Computed values

[SOGGA] Rh2Cd3AuZn6 in I4mm (remark: doubtful: the cell and its end members may not have kept one structure): energy of mixing from RhAu2Zn3 and RhCd2Zn3 in the P4/mmm structure = -9.381 meV/atom